Calculated properties

[rVV10] C3H5AuClN (P21/m), at 1 GPa: min. optical phonon freq. at Γ (imag. as negative) = 35.12 cm^-1
[DFT-r2SCAN] Li2SnP2 (P-3m1): formation energy = -0.38 eV per atom
[r2SCAN+rVV10] HfTaS2Se2 (P-3m1): average volume per atom = 22.2 A^3/atom
[DFT-PBEsol] CuCoS2 (P6_3/mmc): average volume per atom = 15.5 A^3/atom